DFT results

ScInHfS5 (P-1) | r²SCAN+rVV10 | crystallographic density D_x: 4.49 g/cc | energy above the lowest-energy combination of other phases: 40 meV atom⁻¹ | crystal binding energy relative to isolated atoms: 5.19 eV atom⁻¹
Li2WS4 (I-42m) | r²SCAN+D4 | crystallographic density D_x: 3.13 g/cc